Computed values

Compound	Case	Functional	Remark	Result
antipolar o-HfO₂ (Pbca) with 6.25% Mn cation substitution compensated by 3.12% vacancies on the O sublattice	relaxed lattice parameters and positions (zero stress), one Hf₃₀Mn₂O₆₂ SQS, no configurational averaging	DFT-PBEsol	not checked against measurements	shortest edge of the pseudocubic cell 4.982 Å; middle edge of the pseudocubic cell 5.068 Å; longest edge of the pseudocubic cell 5.213 Å
cation-terminated In₀.₅Ga₀.₅As(001)/Al₂O₃ heterostructure	As atom (bonded to 2 Ga at 2.42 to 2.49 Å and 2 In at 2.64 to 2.66 Å; 4.0 Å from the defect's centre; 7.8 Å into the In0.5Ga0.5As from the interface) at an As vacancy (charge +1; 7.9 Å into the In0.5Ga0.5As from the interface) in a stack	DFT-HSE06	one small model of the interface; the alloy is an ordered stand-in	intrinsic-atomic-orbital (IAO) charge of As (ground state) -0.16 e
non-crystalline In–Ga–Zn oxide with [In]:[Ga]:[Zn] = 2:3:1	Zn atom (bonded to 4 O; 3.92 Å from the defect) at an O vacancy holding one H (charge -1; as H on metal; the missing O was bonded to 1 In, 2 Ga and 1 Zn; nearest metals Zn at 1.5 Å, Ga at 1.8 Å, Ga at 2.1 Å, Zn at 2.6 Å and In at 3.6 Å)	LAK on r²SCAN geometries	such values missed their lab check; a learned potential made the glass; metals trap two of the electrons, and in HSE06 such forms are almost never as stable as charge +1	quadrupole coupling C_Q of ⁶⁷Zn 18.1 MHz
polar orthorhombic (Pca21) HfO2 with Ca on 6.25% of the cation sites and compensating vacancies on 3.12% of the O sites	(111) film at 0% biaxial strain, one quasi-random Hf30Ca2O62 cell	DFT (LDA)	not checked against measurements	mean static permittivity (at fixed strain) 20.9; static permittivity normal to the film (at fixed strain) 21.4; mean optical permittivity 5.02; static permittivity along the long axis a (at fixed strain) 18.8; static permittivity along b (at fixed strain) 22.0; static permittivity along the polar axis c (at fixed strain) 21.8
AlMe2(OiPr) adsorbed on bare Co(0001)	coverage 0.68 per nm², reacted: split into AlC4H10O (on Co) and CH3 (on Co), 1 Al-C bond opened	r²SCAN+rVV10	this method missed its lab check; counts from the monomer, though the vapour can be largely dimers; other products may be lower	reactive adsorption energy from the gas (negative if exothermic) -2.37 eV
a-InGaZnO₄ (low density, 5.24 g/cc)	O atom (bonded to 1 In, 1 Ga and 1 Zn; 2.57 Å from the defect) at interstitial H (charge -1; as a hydroxyl; nearest metals Zn at 2.5 Å, Ga at 2.5 Å, In at 2.6 Å, In at 2.7 Å and Zn at 3.0 Å)	LAK on r²SCAN geometries	such values missed their lab check; a learned potential made the glass; metals trap two of the electrons, and in HSE06 such forms are almost never as stable as charge +1; includes a lasting rearrangement of the glass	quadrupole coupling C_Q of ¹⁷O 3.25 MHz
reaction Ni(PF3)4(g) + AlH3(N(CH3)3)(g) → NiAl(s) + N(CH3)3(g) + 4 PF3(g) + 3/2 H2(g)	-	r²SCAN+rVV10//rev-vdW-DF2	this method missed its lab check, putting depositions too far uphill	electronic reaction energy 1.34 eV; reaction free energy with each gas at 1 bar (200 °C) -2.06 eV; reaction free energy with each gas at 1 bar (300 °C) -2.70 eV; reaction free energy with each gas at 1 bar (400 °C) -3.33 eV
free-standing 1T-PtS₂ monolayer with S at the Pt site	-	r²SCAN+rVV10	such values missed their lab check	transition level above valence band (0/-1) 2.35 eV; transition level below conduction band (0/-1) -0.29 eV; transition level relative to the vacuum level (0/-1) -4.33 eV
gaseous TaCl3(NEtMe)⁺	singlet, cation of: trichloro(ethylmethylamido)tantalum	ωB97X-D3(BJ)	-	shortest Ta-Cl distance (center to ligand) 2.219 Å; longest Ta-Cl distance (center to ligand) 2.241 Å; Ta-N distance 1.872 Å; Cl-Ta-Cl angle 111 degrees; smallest Cl-Ta-N angle 107 degrees; largest Cl-Ta-N angle 108 degrees
clean (110) facet of Mo	reaction Hf(NMe2)4 → C8H23HfN4* + H* (by C-H scission; Hf(NMe2)4 = tetrakis(dimethylamido)hafnium) at a full inhibitor layer of butylphosphonic acid (bound by BuPO3H2 → PC4H10O3* + ½ H2; 5.9 per nm²), less one molecule per cell,, surface cell area 1.54 nm²	r²SCAN+rVV10	not checked against measurements; a structure isn't fully relaxed; from a constrained structure, not a true saddle; the inhibitors move aside, over an unknown barrier; the reference layer relaxed to a lower form	transition-state energy (relative to the separated reactants) 6.45 eV; activation barrier (from the adsorbed state) 7.08 eV; shift of the transition-state energy by the inhibitor (inhibited less uninhibited surface, each at its best site) 9.69 eV
zinc-blende SiC (3C, F-43m) with 3.7% Al substitution on the C sublattice (1.8×10²¹ dopants/cm³)	neutral dopants on a regular lattice, r2SCAN cell of the dopant-free crystal, SOC off	TASK on r²SCAN geometries	not checked against measurements; the valence band edge is ill-defined	calculated mean energy of the lowest minority-spin impurity band in the gap (above the valence band edge) 0.94 eV; calculated bottom of the lowest minority-spin impurity band in the gap (above the valence band edge) 0.48 eV; calculated top of the lowest minority-spin impurity band in the gap (above the valence band edge) 2.01 eV; filling of the lowest minority-spin impurity band in the gap 95 %; share on Al of the lowest minority-spin impurity band in the gap 22 %; share on Al's neighbors of the lowest minority-spin impurity band in the gap 36 %
a free-standing (100) film of 5 cation layers cut from rock salt (Fm-3m) ZnO	bare	r²SCAN+rVV10	not checked against measurements; the k-mesh can miss a band edge	electron affinity (from the bulk band edge, mean of both faces) 3.73 eV
gaseous GaMe(OEt)	name: ethoxo(methyl)gallium	B2GP-PLYP-D3(BJ)//ωB97X-D3(BJ)	not checked against measurements	vertical ionization energy 7.46 eV; adiabatic ionization energy 6.37 eV; vertical electron affinity 0.98 eV; adiabatic electron affinity 1.41 eV; anion vertical detachment energy 1.70 eV
Zn-Si co-doped wurtzite Al₀.₆₇Sc₀.₃₃N with 2.08% Zn and 2.08% Si on the cation sites	single-domain, fully relaxed Al₃₀Sc₁₆SiZnN₄₈ supercell, one special quasi-random structure	DFT (LDA)	not checked against measurements	elastic constant C11 308 GPa; elastic constant C12 158 GPa; elastic constant C13 141 GPa; elastic constant C33 189 GPa; elastic constant C44 99 GPa
amorphous ternary oxide containing indium and zinc in a mole ratio of 1 to 1	O atom (bonded to 3 In and 1 Zn; 3.48 Å from the defect) at interstitial H (charge -1; as a hydroxyl; nearest metals Zn at 2.5 Å, In at 2.6 Å, In at 2.7 Å, Zn at 2.8 Å and In at 2.8 Å)	DFT-r2SCAN	not checked against measurements; a learned potential made the glass; it may ionize in a larger cell; metals trap two of the electrons, and in HSE06 such forms are almost never as stable as charge +1; includes a lasting rearrangement of the glass; without the cell's charged background, about 0.2 eV higher per unit of positive charge; with the core hole its sign may differ	initial-state O 1s binding-energy shift (relative to its element's mean in the defect-free film) 0.31 eV; initial-state O 1s binding-energy shift (relative to the same atom without the defect) 0.06 eV
defect complex V_O + 2 H near the heterointerface of an amorphous Al₂O₃ film on amorphous InGaZnO₄	0.6 Å into the a-Al₂O₃ from interface 1	HISS	one site in one model; a lower structure may be missing; the passivant doesn't stay bonded at the defect; not checked against measurements	passivation reaction energy (negative if exothermic) exchanging atoms with H2 molecules (Fermi level at mid-gap of amorphous InGaZnO4) -2.89 eV
the gas-phase ligand exchange SiH3N(CH3)2 + Zn(C2H5)2 → SiH2(CH2CH3)(N(CH3)2) + ZnH(C2H5)	-	transition-state theory with Eckart tunneling on PW6B95-D3(BJ)//ωB97X-D3(BJ)	not checked against measurements	log10 of the rate constant in cm³ molecule⁻¹ s⁻¹ (100 °C, high-pressure limit) -27.9; log10 of the rate constant in cm³ molecule⁻¹ s⁻¹ (200 °C, high-pressure limit) -25.5; log10 of the rate constant in cm³ molecule⁻¹ s⁻¹ (300 °C, high-pressure limit) -23.9; log10 of the rate constant in cm³ molecule⁻¹ s⁻¹ (400 °C, high-pressure limit) -22.8
(0001) face of low quartz (SiO₂), initially adsorbate-free and closed by Si–O–Si linkages, with HBr adsorbed to an areal density of 4.9 nm⁻²	1.44 nm² supercell	r²SCAN+rVV10	a rebuilt layer, which a real surface needn't reach; from a provisional projection	mean ICOHP of the intact back bonds to O before the modification (surface Si bonded to 1 Br of the added atoms) -9.12 eV; mean ICOHP of the intact back bonds to O after the modification (surface Si bonded to 1 Br of the added atoms) -8.97 eV
a 2-atom Ti cluster on hydroxylated α-Al2O3(0001), with 15.3 bridging OH per nm²	lowest form found, including any reaction with the surface	r²SCAN+rVV10	it reacts with the surface, and a lower structure may well be missing	shortest Ti-Ti distance within the cluster 2.57 Å; shortest distance to a surface H atom 1.94 Å; net Bader charge on the cluster 1.60 e; net Hirshfeld spin moment on the cluster 5.2 μB; adhesion energy against the free cluster frozen in this shape (positive if bound) 5.40 eV
aqueous half-reaction [MoO2Cl(OH)(H2O)2] + e⁻ ⇌ [MoOCl(OH)3(H2O)]⁻	-	ωB97M-V/SMD//B3LYP-D4 with no outer waters and a literature proton hydration energy	this method missed its lab check; the method's mean absolute error on like measurements is 0.49 V	standard reduction potential vs SHE 0.32 V
an extra Ru atom in amorphous Si3N4	mean over cells' lowest sites	DFT-r2SCAN	not checked against measurements; a learned potential made the glass; the guest binds to a flaw of the glass in some cells	transition level above valence band (+2/+1) 0.55 eV; transition level above valence band (+1/0) 1.18 eV; transition level above valence band (0/-1) 1.87 eV
the gas-phase ligand exchange HfF4 + AlH(CH3)2 → HfHF3 + Al(CH3)2F	-	PBE0-D3(BJ)//ωB97X-D3(BJ)	not checked against measurements	reaction enthalpy at 298 K 20.3 kJ/mol
otherwise H-saturated Si(001)(2×1) containing SB steps without rebonding	reaction C2H2(g) → C2H2* (addition to dangling bonds; one C atom bonds to each site) at two neighbouring atoms of a step's edge (bare Si and bare Si), 4.73 nm² supercell	HSE06-D3(BJ)//r²SCAN+rVV10	not checked against measurements	reaction energy (from the separated reactants to the product) -3.45 eV
second transition state in the aqueous cleavage of the Si-O bond of Si(OSiH3)2(CH3)-OSiH3 (a cluster model of a low-k organosilicate) by HF2⁻	3 further explicit waters, etchant at 1 mol/L, associative path; at this point: Si-O breaks and H transfer	B3LYP-D4/C-PCM	-	Si-O distance (bond to the leaving group) 2.114 Å; magnitude of the imaginary frequency 59 cm-1
amorphous Si₃N₄ with surface densities of 4.3 NH₂ and 4.3 NH per nm²	reaction Ru(tmm)(CO)3 → Ru(tmm)(CO)2* + CO (Ru(tmm)(CO)3 = tricarbonyl(trimethylenemethane)ruthenium) at a full inhibitor layer of benzenethiol (bound by PhSH + NH2* → C6H5S* + NH3; 3.4 per nm²), less one molecule per cell,, supercell area 1.16 nm², p_gas = 10 Pa	transition-state theory on ωB97M-V//r²SCAN+rVV10	not checked against measurements; an unconfirmed saddle; its edge-sharing tetrahedra may be unusually reactive; one patch of a glass that a learned potential made; the slab has a lower form; with estimated vibrations	log10 of the net rate per site in s⁻¹, ignoring competing reactions (150 °C) -21.1; log10 of the net rate per site in s⁻¹, ignoring competing reactions (250 °C) -17.1; log10 of the net rate per site in s⁻¹, ignoring competing reactions (350 °C) -14.4
gaseous V(OMe)2	name: dimethoxovanadium	binary-encounter-Bethe (BEB) theory on Hartree-Fock orbitals with an ωB97M-V threshold	not checked against measurements; Hartree-Fock's electronic state may differ from DFT's	electron-impact ionization rate coefficient (Maxwellian electrons, kT = 2 eV) 3.4e-16 m³/s; electron-impact ionization rate coefficient (Maxwellian electrons, kT = 3 eV) 2.4e-15 m³/s; electron-impact ionization rate coefficient (Maxwellian electrons, kT = 5 eV) 1.5e-14 m³/s; electron-impact ionization rate coefficient (Maxwellian electrons, kT = 10 eV) 7.8e-14 m³/s
anatase-phase TiO₂ in which 1 Y and 1 Ta replace Ti atoms in a cell of 8 formula units	space group P1, fully optimized lattice, most stable atomic arrangement found	r²SCAN+rVV10	not checked against measurements	mean bond length of Ti 1.939 Å; effective coordination number of Ti 5.7; mean bond length of Y 2.214 Å; effective coordination number of Y 5.8; mean bond length of Ta 1.972 Å; effective coordination number of Ta 5.9
Co_1 on Cu(111)	-	RPBE	the same calculation in r2SCAN+rVV10 missed its lab check on metal adatoms	adsorption energy from the free atom (negative if bound) -2.401 eV
non-crystalline In–Ga–Zn oxide with [In]:[Ga]:[Zn] = 3:1:1	In atom (bonded to 6 O; 2.60 Å from the defect) at interstitial H (charge +1; as a hydroxyl; nearest metals In at 2.6 Å, Zn at 2.7 Å, In at 2.7 Å, Ga at 2.7 Å and In at 2.8 Å)	HSE06 on r²SCAN geometries	such values missed their lab check, which had only other elements; a learned potential made the glass	quadrupole coupling C_Q of ¹¹⁵In 243 MHz
the reaction SiBrN(CH3)2* → N(CH3)2* + SiBr* on Si-terminated TaSi2(10-12)	-	optB88-vdW//rev-vdW-DF2	the same calculation in rev-vdW-DF2 missed its lab check	activation barrier from the adsorbed reactant 0.42 eV
gas-phase ligand exchange between SiHCl₃ and Al(CH₃)₃ to form SiCl₃CH₃ and AlH(CH₃)₂	-	transition-state theory with Eckart tunneling on PW6B95-D3(BJ)//ωB97X-D3(BJ)	not checked against measurements	log10 of the rate constant in cm³ molecule⁻¹ s⁻¹ (100 °C, high-pressure limit) -25.8; log10 of the rate constant in cm³ molecule⁻¹ s⁻¹ (200 °C, high-pressure limit) -23.6; log10 of the rate constant in cm³ molecule⁻¹ s⁻¹ (300 °C, high-pressure limit) -22.1; log10 of the rate constant in cm³ molecule⁻¹ s⁻¹ (400 °C, high-pressure limit) -21.1
the gas-phase dissociative ionization e⁻ + TeO2F → TeOF + O⁺ + 2 e⁻	-	PBE0-D3(BJ)//ωB97X-D3(BJ)	not checked against measurements	thermochemical threshold energy at 0 K 16.29 eV